Simulation summary

unsupported 6-cation-layer HfO2 (010) slab cleaved from the monoclinic P21/c phase, pristine surface, (1×2) cell
functional: r2SCAN+rVV10
remark: not checked against measurements
σ_surf along the 5.09 Å cell vector (tension-positive convention): 0.91 N/m
tension-positive surface stress at right angles to the cell's 5.09 Å side: 5.23 N/m
absolute shear surface stress along the 5.09 Å lattice vector: 0.34 N/m